crystal	system	functional	remark	result
amorphous gallium zinc oxide (5:1 Ga:Zn) with one O replaced by N	in place of an O atom that had three Ga nearest neighbors at 1.79, 1.88 and 1.91 Å	HSE06 (relaxed in HSE06)	a learned potential made the glass; not checked against measurements, and a related check on crystals missed; one site in one model	energy change on filling the oxygen vacancy from ½N2 (charge 0 before and -1 after, Fermi level at the conduction band edge, negative if favourable) -0.32 eV
Cl on O's site in amorphous InGaZnO4 of low density (4.75 g/cm³)	at an O site originally bonded to Ga at 1.83 Å, Zn at 2.00 Å, In at 2.06 Å	HISS	a learned potential made the glass; not checked against measurements; one site in one model	energy change on filling the oxygen vacancy from ½Cl2 (charge 0 before and +1 after, Fermi level at the conduction band edge, negative if favourable) -2.00 eV; energy change on filling the oxygen vacancy from ½Cl2 (charge +2 before and +1 after, Fermi level at the conduction band edge, negative if favourable) -3.26 eV